Computed values

formula & symmetry & method & result \\
\hline
Ir$_{6}$NbZr & P4/mmm, tetragonal & r²SCAN & Fermi-level density of states g(E$_{F}$) in the presence of SOC 0.47 per eV per atom; cohesive energy per atom with spin-orbit coupling (SOC) 7.03 eV atom⁻¹ \\
PtPdNi$_{14}$ & Amm2, orthorhombic & r²SCAN & Fermi-level density of states g(E$_{F}$) in the presence of SOC 0.92 per eV per atom \\
Cr$_{6}$W$_{7}$ & R$\bar{3}$m, rhombohedral & r²SCAN & Fermi-level density of states g(E$_{F}$) in the presence of SOC 0.81 per eV per atom; cohesive energy per atom with spin-orbit coupling (SOC) 5.46 eV atom⁻¹ \\
IrRhY$_{2}$ & Fm$\bar{3}$m, cubic & r²SCAN & Fermi-level density of states g(E$_{F}$) in the presence of SOC 0.33 per eV per atom; cohesive energy per atom with spin-orbit coupling (SOC) 5.83 eV atom⁻¹ \\